- Si(100)-(2×1):Cl with one Cl on each dimer atom, etch step (*Si)SiCl3 + Cl(g) → *Si• + SiCl4(g) (Cl• breaking the last Si-Si back bond; once the site has reacted with 2 Cl2), 1.18 nm² surface cell: transition-state theory on HSE06-D3(BJ)//r2SCAN+rVV10 with a CCSD(T) cluster correction (remark: this method missed its lab check on barriers; includes the strain of a crowded layer; semilocal DFT tends to lower or remove radicals' barriers) log10 of the rate coefficient in s⁻¹ for crossing the activation barrier from the adsorbed state, 25 °C 2.0
- Si₀.₅Ge₀.₅(100)-(2×1) with its dimer atoms each bearing one F, etch step (*Si)2GeF2 → the surface without it + GeF2(g) (GeF2 leaving; once the site has reacted with 1 F2), one Ge at the site coordinated before the step to F at 1.72 and 1.77 Å and Si at 2.39 and 2.40 Å, 1.22 nm² simulation cell: transition-state theory on RPBE//r2SCAN+rVV10 (remark: r2SCAN+rVV10 missed its lab check on barriers; one random arrangement of the alloy; the products lie above the transition state) log10 k for crossing the barrier at 25 °C (k in s⁻¹) -16.8, log10 k for crossing the barrier at 250 °C (k in s⁻¹) -3.7, log10 k for crossing the barrier at 600 °C (k in s⁻¹) 3.3
- amorphous SiO₂ slab with 4.1 Si-bound CH₃ groups per nm² of surface, etch step (*O)3Si(CH3) + HF(g) + H2O(g) → (*O)2SiF(CH3) + *OH + H2O(g) (HF breaking the Si-O back bond, with H2O as the proton's relay), four-coordinate Si site, Si-O = 1.62/1.64/1.67 Å and Si-C = 1.85 Å in the initial state, 1.62 Å bond dissociates, 1.45 nm² periodic cell: transition-state theory on RPBE//r2SCAN+rVV10 (remark: r2SCAN+rVV10 missed its lab check on barriers; may include the release of crowding strain; one patch of a glass that a learned potential made; one site of one small amorphous model) log₁₀[k(25 °C)/s⁻¹] for reaction from the adsorbed complex -9.6, log₁₀[k(250 °C)/s⁻¹] for reaction from the adsorbed complex -0.9, log₁₀[k(600 °C)/s⁻¹] for reaction from the adsorbed complex 3.6